When F on O's site next to Si on Hf's site in HfSiO4 in I41/amd (charge +2, spin 1/2, about C1 symmetry, nucleus: Si with 5 O at 1.69 to 1.93 Å and 1 Si at 2.52 Å, part of the defect, 3.15 Å from the atom with the most spin) is calculated with HSE06 hybrid DFT (remark: the isotropic part lacks core polarization), the principal ²⁹Si hyperfine value (smallest in size) is 0.22 MHz, the principal ²⁹Si hyperfine value (middle in size) is 1.25 MHz and the principal ²⁹Si hyperfine value (largest in size) is 1.48 MHz.